crystal; space group; system; functional; remark; result
Ti(N(CH3)2)2Cl2 adsorbed on Al-terminated γ-TiAl(110) precovered with 3.7 CH3CH(CH2)CH3 per nm²; -; 1.37 nm² of surface per periodic cell; RPBE//rev-vdW-DF2; "the same calculation in rev-vdW-DF2 missed its lab check on clean surfaces; the surface itself rearranges; may include a further rebuilding of the surface"; E_ads (negative if bound) 0.25 eV
the reaction AlH3(N(CH3)3)* → AlH2(N(CH3)3)* + H* on Rh(111) precovered with 1.3 hfac per nm²; -; 1.57 nm² cell, hfac: hexafluoroacetylacetonate; optB88-vdW//rev-vdW-DF2; "the same calculation in rev-vdW-DF2 missed its lab check on clean surfaces' barriers; it may split as it lands"; forward activation barrier from the adsorbed reactant 0.06 eV
gas-phase conversion of MoCl2I3 to MoClI4 via protonolysis by HI with release of HCl; -; -; r2SCAN-D4//ωB97X-D3(BJ); the same calculation in ωB97M-V missed its lab check on transition metals' reaction enthalpies; ΔrH(298 K) -3.0 kJ mol⁻¹
rock salt MgO; -; B_Mg-Sc_Mg associate, charge 0, atom: O with 1 B at 1.50 Å and 4 Mg at 2.08 to 2.33 Å, 1.5 Å from the defect; HSE06 ΔSCF on r2SCAN geometries; such values missed their lab check; binding-energy shift of the O 1s photoemission peak from its position in the defect-free material 0.90 eV
WCl6 adsorbed on Si-terminated tetragonal WSi2(112) precovered with 3.2 N(CH3)2 per nm²; -; 1.24 nm² of surface per periodic cell; optB88-vdW//rev-vdW-DF2; "the same calculation in rev-vdW-DF2 missed its lab check on clean surfaces; it may split as it lands; an adsorbed state may be short-lived"; adsorption energy relative to that on the clean surface (positive = destabilized) 0.01 eV
V_O carrying 2 extra H atoms near the HfSiO4/Si(001) heterointerface; -; 0.4 Å into amorphous HfSiO4 from interface 1, the upper Si(001) face against HfSiO4; HISS; "one site in one model; its depth differs with its charge; not checked against measurements"; ΔE_rxn for passivation (ref. molecular H2, EF at Si midgap, neg. = exothermic) 0.00 eV
H_i in a-In-Sn-O (In:Sn = 1:1); -; EF = EC, 12 sampled sites capable of trapping electrons; HSE06; "a learned potential made the glass; not checked against measurements"; fraction of sites with stable charge state +1 100 %
bare α-Al2O3(0001); -; "surface O atom (bonded to 3 Al, and to Nb of the adsorbate; level with the adsorbate-free surface's top heavy atom; one of 3 alike) beside intact adsorbed NbCl5, coverage 0.73 per nm²"; r2SCAN+rVV10; at best metastable, as a reacted form is lower; "smallest bonded O–Al distance 1.80 angstrom; O-Al bond length (max) 2.03 angstrom; substrate–adsorbate bond distance d(O–Nb) 2.18 angstrom"
bare (10-10)-oriented AlN surface; -; ordered monolayer of the thiol C11H22S (R-SH → RS* + H*, R = undec-10-enyl, H* on a surface anion), areal density 2.59 nm⁻², 2-molecule supercell; BEEF-vdW on rev-vdW-DF2 geometries; not checked against measurements; ΔE_rxn per molecule (vs uncoated surface + gas, negative if favourable) -3.47 eV
elementary step TaCl5* → TaCl4* + Cl* on the Si-terminated (10-12) surface of TaSi2 at a preadsorbed Si coverage of 11.8 nm⁻²; -; 1.53 nm² of surface per periodic cell; harmonic transition-state theory on RPBE//rev-vdW-DF2; may be too fast, as any rise to the separated fragments isn't counted; base-10 logarithm of the reactive sticking coefficient at 300 °C -4.4
a-GaZnO (Ga:Zn = 1:1); -; "O atom (neighbours Ga at 1.86 Å (which has 4 O), Zn at 1.93 Å (4 O), Ga at 1.96 Å (5 O); 3.63 Å from the defect) at an O vacancy holding one H (charge -1; as H on metal; the missing O was bonded to 2 Ga and 1 Zn; nearest metals Ga at 1.2 Å, Ga at 1.7 Å, Zn at 2.7 Å, Ga at 3.5 Å and Zn at 3.6 Å)"; r2SCAN ΔSCF; "not checked against measurements; a learned potential made the glass; metals trap two of the electrons; without the cell's charged background, about 0.2 eV higher per unit of positive charge"; EB(O 1s) − ⟨EB(O 1s, defect-free film)⟩ -0.01 eV
monoclinic HfO2; P2_1/c; Rh_i, minimum-energy configuration at every charge state; r²SCAN; not checked against measurements; "relaxation volume in charge state +1 with the Fermi level at the valence band maximum 10.6 Å3; relaxation volume ΔV_rel of the +1 charge state, Fermi energy at the conduction band edge 11.4 Å3; sensitivity of the defect formation energy to biaxial tensile strain in the (001) plane, charge state +1, electron chemical potential at the VBM -215 meV/%; slope of defect formation energy vs. tensile strain, uniaxial stress along [100], charge +1, Fermi level at the valence band edge -127 meV/%"
Si2N2O; Cmc21; Sb on Si's site, net spin 1 μB at charge 0 and 0 μB at charge -1; HISS; such barriers missed their lab check, and real ones can be far lower; "classical activation energy for electron capture at charge 0, from the CC diagram 0.87 eV; Marcus barrier height for electron trapping at the defect with charge 0 0.82 eV; hole capture barrier Eb (classical, CCD, initial charge state q = -1) 1.75 eV; non-radiative hole-capture barrier by Marcus theory, starting from charge state -1 1.06 eV"
β-Si3N4; -; Re_Si, charge +2, spin 1/2, about Cs symmetry, nucleus: N with 2 Si at 1.79 Å and 1 Re at 1.87 Å, 1.87 Å from the atom with the most spin; HSE06; -; "a_iso(¹⁴N) 4.87 MHz; dipolar hyperfine coupling T of ¹⁴N (A∥ = A_iso + 2T) 9.25 MHz; ¹⁴N nuclear quadrupole coupling constant -1.56 MHz; η 0.20; Voronoi atomic spin population ρ 0.165 electrons; Ns↑ − Ns↓ in the atom's PAW sphere 0.004 electrons"
splitting of adsorbed SiF2I2 into adsorbed SiFI2 and one fluorine adatom on the silicon-terminated (210) face of HfSi (axis lengths b < c < a); -; -; r2SCAN+rVV10//rev-vdW-DF2; "not checked against measurements; an adsorbate has partly split"; ΔrE for separately adsorbed species -0.85 eV
vacuum-separated ZrO2 (-111) slab containing 6 cation layers and constructed from the monoclinic structure (space group P21/c); -; bare, 1 Ge_Zr per 44 Å² cell, dopants in the surface cation layer; r2SCAN+rVV10; not checked against measurements; "average bond-vector change from doping in cation layer 1, counting from the doped side 0.54 angstrom; average bond-vector change from doping in cation layer 2, counting from the doped side 0.20 angstrom; average bond-vector change from doping in cation layer 3, counting from the doped side 0.08 angstrom; average bond-vector change from doping in cation layer 4, counting from the doped side 0.03 angstrom; average bond-vector change from doping in cation layer 5, counting from the doped side 0.01 angstrom; average bond-vector change from doping in cation layer 6, counting from the doped side 0.01 angstrom"
Ru substitution at W paired with a neighbouring H adatom, free-standing 2D 2H-WSe2; -; -; HSE06; "the same atoms are lower as another defect; such sites, shapes and spins missed their lab check"; "total magnetic moment (spin only) in charge state +1 0.0 μB; d(Ru–Se) to the nearest neighbour at q = +1 2.43 angstrom; Bader charge of the Ru atom in charge state +1 0.21 e; d(H–Se) to the nearest neighbour at q = +1 1.50 angstrom; vertical distance of H above the outermost atomic plane, charge +1 1.16 angstrom; Bader charge of the H atom in charge state +1 -0.10 e"
zinc blende BP; -; Rh_B; r²SCAN; -; "Rh–P nearest-neighbour bond length for charge -1 2.16 angstrom; off-center displacement of Rh (charge state -1) 0.29 angstrom"
aqueous cleavage of the In-O bond of In(OH)2(H2O)-OSn(OH)3 (a cluster model of an oxide of In, Ga, Zn or Sn, such as IGZO or ITO) by acid hydrolysis with H3O⁺; -; hydrolysis reaction, 3 additional explicit waters, etchant concentration 1 mol/L; ωB97M-V/C-PCM//B3LYP-D4; "this method missed its lab check; includes the metal's uptake of water; the metal may hold too few waters; forms with a further bridge, which can be much lower, were left out"; relative Gibbs energy of the post-reaction complex (25 °C, separated reactants as zero) -105.3 kJ mol⁻¹
In-Ga-Zn oxide (amorphous, 3:2:1 metal atomic ratio); -; "Zn atom (bonded to 4 O; 3.51 Å from the defect) at an O vacancy (charge 0; the missing O was bonded to 2 In and 1 Ga; nearest metals In at 1.7 Å, In at 1.9 Å, Ga at 2.6 Å, Ga at 3.1 Å and Ga at 3.4 Å)"; r²SCAN; "such values missed their lab check; a learned potential made the glass"; "⁶⁷Zn quadrupolar coupling constant C_Q 24.2 MHz; quadrupole asymmetry parameter η 0.10"
Ir(111) precovered with 0.25 ML O at fcc hollow sites in a (2×2) arrangement, plus 7.9 adsorbed F per nm²; -; simulation cell with a 1.02 nm² cross-section parallel to the surface; r2SCAN+rVV10; "a rebuilt layer, which a real surface needn't reach; this method missed its lab check on level shifts"; "work function 8.03 eV; shift in work function (ΔΦ) caused by the surface modification 2.27 eV"
wurtzite GaN; P63mc; Mn on Ga's site next to a vacancy of N, charge +2, spin 3/2, about Cs symmetry, nucleus: Ga with 4 N at 1.94 to 1.98 Å, 3.27 Å from the atom with the most spin; r2SCAN on HSE06 geometries; may be spin-contaminated; "CQ(⁶⁹Ga) 7.31 MHz; Voronoi atomic spin population ρ 0.009 electrons"
amorphous InGaZnO4 with 6.9 OH groups/nm²; -; "C atom (in C6H19N3OTa; bonded to 3 H and N; one of 6 alike) of the adsorbed product of the step O-Ta(NMe2)4* + H2O → O-Ta(NMe2)3(OH)* + HNMe2 (earlier: Ta(NMe2)5 binds at O-H and loses NMe2 as HNMe2), 0.86 nm⁻² coverage"; r2SCAN+rVV10; "one small patch, and a learned potential made the glass; the surface is metastable, as it has a lower form; the product may have lower forms"; "smallest bonded C–H distance 1.09 angstrom; C-H bond length (max) 1.10 angstrom; C–N bond length 1.48 angstrom; vertical offset Δz from the highest non-H atom of the pre-adsorption surface 0.8 angstrom"
In-Ga-Zn oxide (amorphous, 2:1:2 metal atomic ratio); -; "nearest metal to an H on metal at an O vacancy holding one H (charge -1; with two electrons trapped on metals)"; LAK on r2SCAN geometries; "such values missed their lab check, which had only other elements; a learned potential made the glass; most sites may ionize in a larger cell; some sites aren't minima in HSE06; some sites include a lasting rearrangement of the glass; most sites are probably less stable than at charge +1"; "average absolute ¹¹⁵In quadrupole coupling constant C_Q over 10 sites occupied by In 272 MHz; smallest absolute ¹¹⁵In quadrupole coupling constant C_Q among 10 sites where the atom is In 156 MHz; largest ¹¹⁵In NMR quadrupolar coupling magnitude C_Q among 10 sites where the atom in question is indium 495 MHz; spread (1 s.d.) in the absolute value of the nuclear quadrupole coupling constant C_Q of ¹¹⁵In among 10 sites where the atom is indium 109 MHz; mean magnitude of the nuclear quadrupole coupling constant C_Q of ¹¹⁵In over the 3 sites bonded to 4 O and 1 H 315 MHz; mean magnitude of the nuclear quadrupole coupling constant C_Q of ¹¹⁵In over the 7 sites bonded to 5 O and 1 H 254 MHz"